First-principles data

r2SCAN gives Zr<sub>5</sub>HfN<sub>6</sub> (space group P-62m, No. 189) an E<sub>form</sub> of -1.67 eV per atom.
LDA predicts that TaSn3Te6Se2 (space group Pm) (remark: doubtful: it includes the strain energy of another functional's geometry) has an E<sub>form</sub> of -0.18 eV per atom.
r2SCAN+SOC gives SnAuCu (space group F-43m, No. 216) an E<sub>form</sub> of -0.02 eV per atom.
r2SCAN predicts that CaZnGa3 (space group I4mm) has an E<sub>form</sub> of -0.42 eV per atom.
As measured, U3O8 (Amm2) has a formation enthalpy of -3.332 eV/atom (298 K, combustion calorimetry). HSE06 gives U<sub>3</sub>O<sub>8</sub> (space group Cmmm, No. 65) (remark: doubtful: it includes the strain energy of another functional's geometry) an E<sub>form</sub> of -3.44 eV per atom.
MACE-MPA-0 (machine-learned potential) gives Ru<sub>2</sub>ZrGe<sub>2</sub> (space group I4/mmm, No. 139) an E<sub>form</sub> of -0.41 eV per atom.
r2SCAN gives Al<sub>5</sub>Zn<sub>2</sub>Ba (space group Immm, No. 71) an E<sub>form</sub> of -0.18 eV per atom.
r2SCAN gives Ir<sub>2</sub>Ti<sub>3</sub>Ge<sub>3</sub> (space group P-62m, No. 189) an E<sub>form</sub> of -0.68 eV per atom.
PBEsol+D3(BJ) gives ordered CdGeP<sub>0.5</sub>Sb<sub>1.5</sub> (space group C2, No. 5) (remark: doubtful: it includes the strain energy of another functional's geometry) an E<sub>form</sub> of 0.11 eV per atom.
SevenNet-l3i5+D3(BJ) (machine-learned potential) predicts that a sheet of ZrPt2S6 (space group C2/m) (1 layer) has an E<sub>form</sub> of -0.71 eV per atom.
OFR2 gives ScNiP (space group Pnma) (remark: doubtful: it includes the strain energy of another functional's geometry) an E<sub>form</sub> of -1.24 eV per atom.
PBEsol predicts that AgSc<sub>5</sub>S<sub>8</sub> (space group F-43m, No. 216) has an E<sub>form</sub> of -1.74 eV per atom.
HSE06 gives Pt<sub>3</sub>IrSb<sub>8</sub> (space group R-3, No. 148) (remark: doubtful: it includes the strain energy of another functional's geometry) an E<sub>form</sub> of -0.58 eV per atom.
TM predicts that CuRhSe<sub>4</sub> (space group P2/m, No. 10) (remark: doubtful: it includes the strain energy of another functional's geometry) has an E<sub>form</sub> of -0.26 eV per atom.
r2SCAN+D3(BJ)-ATM+SOC predicts that InSbSTe<sub>2</sub> (space group Pm, No. 6) (remark: doubtful: it includes the strain energy of another functional's geometry) has an E<sub>form</sub> of -0.34 eV per atom.
mBEEF gives Sn<sub>2</sub>CoLa<sub>6</sub> (space group P-62m, No. 189) (remark: doubtful: it includes the strain energy of another functional's geometry) an E<sub>form</sub> of -0.48 eV per atom.
SCAN+rVV10 gives ordered Ba<sub>0.25</sub>Sr<sub>0.5</sub>Ca<sub>0.25</sub>O (space group P4/mmm, No. 123) an E<sub>form</sub> of -3.00 eV per atom.
LDA gives Rh<sub>2</sub>Cr (space group Cmcm, No. 63) (remark: doubtful: it includes the strain energy of another functional's geometry) an E<sub>form</sub> of -0.10 eV per atom.
In experiments on AuSn4 (η, Aea2), the formation enthalpy is -38.7 kJ/mol (273 K). r2SCAN gives AuSn4 (space group I41/a) an E<sub>form</sub> of 0.07 eV per atom.
WC gives AuHg<sub>3</sub>Pt<sub>4</sub>Zr (space group Fmm2, No. 42) (remark: doubtful: it includes the strain energy of another functional's geometry) an E<sub>form</sub> of -0.25 eV per atom.
r2SCAN+rVV10 predicts that Co<sub>2</sub>RhFe (space group I-4m2, No. 119) (remark: doubtful: it includes the strain energy of another functional's geometry) has an E<sub>form</sub> of -0.03 eV per atom.
LDA gives Ti3Ru3IrPt2Sn3 (space group Imm2) (remark: doubtful: it includes the strain energy of another functional's geometry) an E<sub>form</sub> of -0.56 eV per atom.
PET-OMat-S (machine-learned potential) predicts that Sn<sub>2</sub>AuPdNi<sub>8</sub> (space group P-1, No. 2) has an E<sub>form</sub> of -0.08 eV per atom.
r2SCAN gives Pd4Pt4Si3Ge (space group I4mm) an E<sub>form</sub> of -0.61 eV per atom.
SevenNet-0 (machine-learned potential) gives YLa<sub>3</sub>Te<sub>4</sub>O<sub>4</sub> (space group C2, No. 5) an E<sub>form</sub> of -2.45 eV per atom.
r2SCAN gives Ga<sub>2</sub>SiSe (space group I-42d, No. 122) an E<sub>form</sub> of -0.31 eV per atom.
r2SCAN gives La2Pd6P (space group R-3m) an E<sub>form</sub> of -0.90 eV per atom.
TM predicts that WV<sub>2</sub>B<sub>6</sub> (space group P6/mmm, No. 191) (remark: doubtful: it includes the strain energy of another functional's geometry) has an E<sub>form</sub> of -0.61 eV per atom.
MS1 gives Mo<sub>4</sub>Al<sub>3</sub>TaNb<sub>8</sub> (space group Pm-3m, No. 221) (remark: doubtful: it includes the strain energy of another functional's geometry) an E<sub>form</sub> of -0.12 eV per atom.
BEEF-vdW predicts that Au<sub>4</sub>Pd<sub>2</sub>Ba (space group I4/mmm, No. 139) (remark: doubtful: it includes the strain energy of another functional's geometry) has an E<sub>form</sub> of -0.40 eV per atom.
SCAN+rVV10 gives MoGaO<sub>4</sub>F (space group P4/nmm, No. 129) (remark: doubtful: it includes the strain energy of another functional's geometry) an E<sub>form</sub> of -2.27 eV per atom.
HSE06 gives GaIn<sub>6</sub>N<sub>7</sub> (space group R-3, No. 148) an E<sub>form</sub> of 0.26 eV per atom.